DFT results

Within an optimally tuned hybrid (PBE-based, with a spin-orbit correction), Na2AgP [Cmcm] is found to have a calculated optimally tuned hybrid-functional separation between the lowest direct gap and the fundamental gap of 0.04 eV.

The (10-11) surface of NbSn2 [P6222] was studied in DFT (r2SCAN), where its WF equals 4.37 eV.

Within DFT (r2SCAN), Y₂GaSe [Cmcm, no. 63] is found to have a theoretical density of 5.68 g/cm³, an energy above the convex hull of competing phases of -7 meV per atom, a cohesive energy Ec of 4.84 eV/atom and a N(EF) of 0.39 per eV per atom.

Within DFT (r2SCAN), Hf4NiRh [F-43m] is found to have a shear modulus G of 36 GPa and a Young's modulus of elasticity of 100 GPa.